Simulation summary

r²SCAN run on amorphous phase of In-Ga-Zn-O with 2:1:1 cation stoichiometry, O atom (bonded to 2 In and 1 Ga; 2.65 Å from the defect) at an O vacancy holding two H (charge 0; as two H on metals; the missing O was bonded to 3 In and 1 Zn; nearest metals In at 2.0 Å, In at 2.2 Å, In at 2.3 Å, Zn at 3.1 Å and Ga at 3.6 Å) (remark: not checked against measurements; a learned potential made the glass; with the core hole its sign may differ) finished: O 1s binding energy shift without final-state effects, relative to the O average in the defect-free film = -0.05 eV, defect-induced initial-state shift in the O 1s binding energy of the same atom = 0.13 eV
r²SCAN run on low-density a-InGaZnO₄ model with ρ = 5.24 g·cm⁻³, O atom (bonded to 1 In, 1 Ga and 2 Zn; 2.93 Å from the defect) at interstitial H (charge +1; as a hydroxyl; nearest metals Zn at 2.4 Å, In at 2.6 Å, In at 2.9 Å, In at 3.1 Å and Ga at 3.2 Å) (remark: not checked against measurements; a learned potential made the glass; without the cell's charged background, about 0.2 eV higher per unit of positive charge; with the core hole its sign may differ) finished: O 1s binding energy shift without final-state effects, relative to the O average in the defect-free film = 0.14 eV, defect-induced initial-state shift in the O 1s binding energy of the same atom = 0.11 eV
r²SCAN run on In-Zn-O in the amorphous phase (In:Zn at. ratio 1:2), O atom (bonded to 2 In and 2 Zn; 2.83 Å from the defect) at interstitial H (charge +1; as a hydroxyl; nearest metals Zn at 2.5 Å, Zn at 2.6 Å, In at 2.6 Å, In at 2.6 Å and Zn at 2.8 Å) (remark: not checked against measurements; a learned potential made the glass; without the cell's charged background, about 0.2 eV higher per unit of positive charge; with the core hole its sign may differ) finished: O 1s binding energy shift without final-state effects, relative to the O average in the defect-free film = 0.25 eV, defect-induced initial-state shift in the O 1s binding energy of the same atom = 0.18 eV
r²SCAN run on amorphous phase of In-Ga-Zn-O with 2:3:1 cation stoichiometry, O atom (bonded to 2 In and 1 Ga; 1.62 Å from the defect) at interstitial H (charge -1; as a hydroxyl; nearest metals Ga at 2.5 Å, Ga at 2.6 Å, Ga at 2.6 Å, In at 2.9 Å and In at 2.9 Å) (remark: not checked against measurements; a learned potential made the glass; it may ionize in a larger cell; metals trap two of the electrons, and in HSE06 such forms are almost never as stable as charge +1; without the cell's charged background, about 0.2 eV higher per unit of positive charge; with the core hole its sign may differ) finished: O 1s binding energy shift without final-state effects, relative to the O average in the defect-free film = 0.03 eV, defect-induced initial-state shift in the O 1s binding energy of the same atom = 0.18 eV
r²SCAN run on amorphous phase of In-Ga-Zn-O with 10:1:1 cation stoichiometry, O atom (bonded to 4 In; 3.41 Å from the defect) at interstitial H (charge -1; as a hydroxyl; nearest metals Zn at 2.5 Å, In at 2.6 Å, In at 2.6 Å, In at 3.0 Å and In at 3.3 Å) (remark: not checked against measurements; a learned potential made the glass; it may ionize in a larger cell; metals trap two of the electrons, and in HSE06 such forms are almost never as stable as charge +1; without the cell's charged background, about 0.2 eV higher per unit of positive charge; with the core hole its sign may differ) finished: O 1s binding energy shift without final-state effects, relative to the O average in the defect-free film = 0.43 eV, defect-induced initial-state shift in the O 1s binding energy of the same atom = 0.18 eV
r²SCAN run on In-Ga-O in the amorphous phase (In:Ga at. ratio 1:1), O atom (bonded to 2 In and 1 Ga; 2.69 Å from the defect) at interstitial H (charge -1; as H on metal; nearest metals Ga at 1.5 Å, In at 1.9 Å, In at 3.1 Å, Ga at 3.2 Å and Ga at 3.2 Å) (remark: not checked against measurements; a learned potential made the glass; usually not the lowest form at this charge; without the cell's charged background, about 0.2 eV higher per unit of positive charge; with the core hole its sign may differ) finished: O 1s binding energy shift without final-state effects, relative to the O average in the defect-free film = -0.66 eV, defect-induced initial-state shift in the O 1s binding energy of the same atom = -0.21 eV
r²SCAN run on amorphous phase of In-Ga-Zn-O with 1:1:4 cation stoichiometry, O atom (bonded to 3 Zn; to 4 Zn without the defect; 1.81 Å from the defect) at interstitial H (charge -1; as a hydroxyl; nearest metals Zn at 2.2 Å, Zn at 2.7 Å, In at 2.7 Å, Zn at 2.7 Å and Zn at 2.8 Å) (remark: not checked against measurements; a learned potential made the glass; it may ionize in a larger cell; metals trap two of the electrons, and in HSE06 such forms are almost never as stable as charge +1; without the cell's charged background, about 0.2 eV higher per unit of positive charge; with the core hole its sign may differ) finished: O 1s binding energy shift without final-state effects, relative to the O average in the defect-free film = -0.52 eV, defect-induced initial-state shift in the O 1s binding energy of the same atom = -0.81 eV
r²SCAN run on amorphous phase of In-Ga-Zn-O with 3:1:2 cation stoichiometry, O atom (bonded to 2 In and 2 Zn; 3.42 Å from the defect) at an O vacancy holding two H (charge +2; as one H on metal and a hydroxyl; the missing O was bonded to 1 In, 1 Ga and 2 Zn; nearest metals Zn at 1.7 Å, Ga at 2.0 Å, Zn at 2.1 Å, In at 3.0 Å and Ga at 3.4 Å) (remark: not checked against measurements; a learned potential made the glass; includes a lasting rearrangement of the glass; without the cell's charged background, about 0.2 eV higher per unit of positive charge; with the core hole its sign may differ) finished: O 1s binding energy shift without final-state effects, relative to the O average in the defect-free film = 0.08 eV, defect-induced initial-state shift in the O 1s binding energy of the same atom = 0.17 eV
r²SCAN run on amorphous In-Ga-Zn oxide (In:Ga:Zn = 1:3:6), O atom (bonded to 2 In and 1 Ga; 3.61 Å from the defect) at interstitial H (charge -1; as a hydroxyl; nearest metals Zn at 2.5 Å, Zn at 2.6 Å, In at 2.7 Å, Ga at 3.0 Å and Zn at 3.0 Å) (remark: not checked against measurements; a learned potential made the glass; it may ionize in a larger cell; metals trap two of the electrons, and in HSE06 such forms are almost never as stable as charge +1; includes a lasting rearrangement of the glass; without the cell's charged background, about 0.2 eV higher per unit of positive charge; with the core hole its sign may differ) finished: O 1s binding energy shift without final-state effects, relative to the O average in the defect-free film = 0.33 eV, defect-induced initial-state shift in the O 1s binding energy of the same atom = -0.04 eV
r²SCAN run on In-Ga-O in the amorphous phase (In:Ga at. ratio 3:1), O atom (bonded to 2 In and 1 Ga; 3.54 Å from the defect) at interstitial H (charge -1; as a hydroxyl; nearest metals In at 2.7 Å, In at 2.7 Å, In at 2.7 Å, Ga at 2.8 Å and In at 3.2 Å) (remark: not checked against measurements; a learned potential made the glass; metals trap two of the electrons, and in HSE06 such forms are almost never as stable as charge +1; includes a lasting rearrangement of the glass; without the cell's charged background, about 0.2 eV higher per unit of positive charge; with the core hole its sign may differ) finished: O 1s binding energy shift without final-state effects, relative to the O average in the defect-free film = 0.14 eV, defect-induced initial-state shift in the O 1s binding energy of the same atom = 0.10 eV
r²SCAN run on amorphous phase of In-Ga-Zn-O with 5:1:3 cation stoichiometry, O atom (bonded to 1 In, 1 Ga and 1 Zn; 2.45 Å from the defect) at interstitial H (charge -1; as H on metal; nearest metals In at 2.0 Å, In at 2.1 Å, In at 2.3 Å, Zn at 2.8 Å and Ga at 3.4 Å) (remark: not checked against measurements; a learned potential made the glass; usually not the lowest form at this charge; without the cell's charged background, about 0.2 eV higher per unit of positive charge; with the core hole its sign may differ) finished: O 1s binding energy shift without final-state effects, relative to the O average in the defect-free film = 0.09 eV, defect-induced initial-state shift in the O 1s binding energy of the same atom = 0.17 eV
r²SCAN run on In-Ga-O in the amorphous phase (In:Ga at. ratio 1:2), O atom (bonded to 1 In and 3 Ga; 3.04 Å from the defect) at an O vacancy holding one H (charge -1; as H on metal; the missing O was bonded to 1 In and 3 Ga; nearest metals In at 2.0 Å, Ga at 2.1 Å, Ga at 2.2 Å, Ga at 2.4 Å and Ga at 3.2 Å) (remark: not checked against measurements; a learned potential made the glass; metals trap two of the electrons, and in HSE06 such forms are almost never as stable as charge +1; without the cell's charged background, about 0.2 eV higher per unit of positive charge; with the core hole its sign may differ) finished: O 1s binding energy shift without final-state effects, relative to the O average in the defect-free film = -0.25 eV, defect-induced initial-state shift in the O 1s binding energy of the same atom = -0.17 eV
r²SCAN run on amorphous phase of In-Ga-Zn-O with 1:2:1 cation stoichiometry, O atom (bonded to 3 In; 3.55 Å from the defect) at an O vacancy holding one H (charge -1; as H on metal; the missing O was bonded to 1 In, 2 Ga and 1 Zn; nearest metals Ga at 1.6 Å, In at 1.8 Å, Ga at 2.1 Å, Zn at 2.6 Å and Zn at 3.6 Å) (remark: not checked against measurements; a learned potential made the glass; metals trap two of the electrons, and in HSE06 such forms are almost never as stable as charge +1; without the cell's charged background, about 0.2 eV higher per unit of positive charge; with the core hole its sign may differ) finished: O 1s binding energy shift without final-state effects, relative to the O average in the defect-free film = -0.58 eV, defect-induced initial-state shift in the O 1s binding energy of the same atom = -0.44 eV
r²SCAN run on amorphous In-Zn oxide (In:Zn = 1:1), O atom (bonded to 3 Zn; 3.59 Å from the defect) at an O vacancy (charge +2; the missing O was bonded to 2 In and 1 Zn; nearest metals In at 2.0 Å, In at 2.1 Å, Zn at 2.8 Å, Zn at 3.3 Å and Zn at 3.5 Å) (remark: not checked against measurements; a learned potential made the glass; without the cell's charged background, about 0.2 eV higher per unit of positive charge; with the core hole its sign may differ) finished: O 1s binding energy shift without final-state effects, relative to the O average in the defect-free film = -0.31 eV, defect-induced initial-state shift in the O 1s binding energy of the same atom = 0.03 eV
r²SCAN run on In-Zn-O in the amorphous phase (In:Zn at. ratio 5:1), O atom (bonded to 3 In and 1 Zn; 3.29 Å from the defect) at an O vacancy (charge 0; the missing O was bonded to 4 In; nearest metals In at 1.8 Å, In at 2.0 Å, In at 2.8 Å, In at 2.8 Å and In at 3.7 Å) (remark: not checked against measurements; a learned potential made the glass; the structure isn't a minimum in HSE06; it may ionize in a larger cell; includes a lasting rearrangement of the glass; with the core hole its sign may differ) finished: O 1s binding energy shift without final-state effects, relative to the O average in the defect-free film = 0.19 eV, defect-induced initial-state shift in the O 1s binding energy of the same atom = 0.02 eV
r²SCAN run on Ga-Zn-O in the amorphous phase (Ga:Zn at. ratio 2:1), O atom (bonded to 3 Ga and 1 Zn; to 2 Ga and 1 Zn without the defect; 3.02 Å from the defect) at an O vacancy holding one H (charge -1; as H on metal; the missing O was bonded to 3 Ga; nearest metals Ga at 1.4 Å, Ga at 1.6 Å, Ga at 2.2 Å, Ga at 3.4 Å and Zn at 3.4 Å) (remark: not checked against measurements; a learned potential made the glass; metals trap two of the electrons, and in HSE06 such forms are almost never as stable as charge +1; without the cell's charged background, about 0.2 eV higher per unit of positive charge; with the core hole its sign may differ) finished: O 1s binding energy shift without final-state effects, relative to the O average in the defect-free film = 1.16 eV, defect-induced initial-state shift in the O 1s binding energy of the same atom = 0.28 eV
r²SCAN run on amorphous phase of In-Ga-Zn-O with 2:2:1 cation stoichiometry, O atom (bonded to 3 Ga; 3.52 Å from the defect) at interstitial H (charge -1; as a hydroxyl; nearest metals Ga at 2.3 Å, In at 2.5 Å, In at 2.7 Å, In at 2.9 Å and Zn at 3.2 Å) (remark: not checked against measurements; a learned potential made the glass; metals trap two of the electrons, and in HSE06 such forms are almost never as stable as charge +1; without the cell's charged background, about 0.2 eV higher per unit of positive charge; with the core hole its sign may differ) finished: O 1s binding energy shift without final-state effects, relative to the O average in the defect-free film = 0.45 eV, defect-induced initial-state shift in the O 1s binding energy of the same atom = 0.02 eV
r²SCAN run on amorphous In-Ga-Zn oxide (In:Ga:Zn = 2:1:2), O atom (bonded to 2 In, 1 Ga and 1 Zn; 3.11 Å from the defect) at an O vacancy (charge 0; the missing O was bonded to 3 In and 1 Ga; nearest metals Ga at 1.6 Å, In at 1.9 Å, In at 2.4 Å, In at 2.4 Å and Ga at 3.5 Å) (remark: not checked against measurements; a learned potential made the glass; with the core hole its sign may differ) finished: O 1s binding energy shift without final-state effects, relative to the O average in the defect-free film = 0.23 eV, defect-induced initial-state shift in the O 1s binding energy of the same atom = -0.18 eV
r²SCAN run on amorphous Ga-Zn oxide (Ga:Zn = 1:5), O atom (bonded to 2 Ga and 1 Zn; 2.53 Å from the defect) at an O vacancy (charge +2; the missing O was bonded to 1 Ga and 3 Zn; nearest metals Zn at 2.3 Å, Zn at 2.4 Å, Ga at 2.7 Å, Zn at 2.7 Å and Zn at 3.2 Å) (remark: not checked against measurements; a learned potential made the glass; without the cell's charged background, about 0.2 eV higher per unit of positive charge; with the core hole its sign may differ) finished: O 1s binding energy shift without final-state effects, relative to the O average in the defect-free film = 0.12 eV, defect-induced initial-state shift in the O 1s binding energy of the same atom = 0.11 eV
r²SCAN run on In-Zn-O in the amorphous phase (In:Zn at. ratio 1:5), O atom (bonded to 4 Zn; 2.84 Å from the defect) at an O vacancy holding two H (charge +2; as one H on metal and a hydroxyl; the missing O was bonded to 1 In and 3 Zn; nearest metals Zn at 1.9 Å, Zn at 2.2 Å, In at 2.3 Å, Zn at 2.8 Å and Zn at 3.1 Å) (remark: not checked against measurements; a learned potential made the glass; without the cell's charged background, about 0.2 eV higher per unit of positive charge; with the core hole its sign may differ) finished: O 1s binding energy shift without final-state effects, relative to the O average in the defect-free film = 0.57 eV, defect-induced initial-state shift in the O 1s binding energy of the same atom = 0.20 eV
r²SCAN run on amorphous phase of In-Ga-Zn-O with 1:3:2 cation stoichiometry, O atom (bonded to 2 Ga and 2 Zn; to 1 Ga and 3 Zn without the defect; 1.65 Å from the defect) at an O vacancy holding one H (charge -1; as H on metal; the missing O was bonded to 1 Ga and 3 Zn; nearest metals Ga at 1.6 Å, Zn at 1.6 Å, Ga at 2.0 Å, Ga at 3.2 Å and Ga at 3.3 Å) (remark: not checked against measurements; a learned potential made the glass; it may ionize in a larger cell; metals trap two of the electrons, and in HSE06 such forms are almost never as stable as charge +1; without the cell's charged background, about 0.2 eV higher per unit of positive charge; with the core hole its sign may differ) finished: O 1s binding energy shift without final-state effects, relative to the O average in the defect-free film = -0.58 eV, defect-induced initial-state shift in the O 1s binding energy of the same atom = -0.10 eV
r²SCAN run on amorphous phase of In-Ga-Zn-O with 4:1:1 cation stoichiometry, O atom (bonded to 4 In; 3.60 Å from the defect) at an O vacancy (charge 0; the missing O was bonded to 3 In and 1 Zn; nearest metals In at 1.9 Å, In at 2.0 Å, In at 2.4 Å, Zn at 2.7 Å and Ga at 3.6 Å) (remark: not checked against measurements; a learned potential made the glass; it may ionize in a larger cell; with the core hole its sign may differ) finished: O 1s binding energy shift without final-state effects, relative to the O average in the defect-free film = 0.20 eV, defect-induced initial-state shift in the O 1s binding energy of the same atom = 0.01 eV
r²SCAN run on amorphous phase of In-Ga-Zn-O with 4:2:3 cation stoichiometry, interstitial H (charge -1; with two electrons trapped on metals) (remark: not checked against measurements; a learned potential made the glass; without the cell's charged background, about 0.2 eV higher per unit of positive charge; with the core hole its sign may differ; most sites may ionize in a larger cell; some sites include a lasting rearrangement of the glass; most sites are probably less stable than at charge +1) finished: initial-state O 1s binding energy shift (averaged over non-hydroxyl O within 4 Å of the defect, relative to the same atoms in the defect-free structure, mean of 23 sites) = -0.08 eV, defect-induced change in the average initial-state 1s binding energy of the same non-hydroxyl oxygen atoms within 4 Å of the defect (minimum across 23 sites) = -0.22 eV, initial-state O 1s ⟨EB(with defect) − EB(without defect)⟩ over the same non-OH O atoms within 4 Å of the defect (maximum of 23 sites) = 0.13 eV
r²SCAN run on amorphous phase of In-Ga-Zn-O with 5:1:6 cation stoichiometry, O atom (bonded to 2 In and 2 Zn; 2.99 Å from the defect) at an O vacancy holding one H (charge +1; as H on metal; the missing O was bonded to 1 In, 1 Ga and 1 Zn; nearest metals Ga at 1.8 Å, In at 2.0 Å, Zn at 2.8 Å, In at 3.4 Å and Zn at 3.7 Å) (remark: not checked against measurements; a learned potential made the glass; without the cell's charged background, about 0.2 eV higher per unit of positive charge; with the core hole its sign may differ) finished: O 1s binding energy shift without final-state effects, relative to the O average in the defect-free film = 0.19 eV, defect-induced initial-state shift in the O 1s binding energy of the same atom = 0.00 eV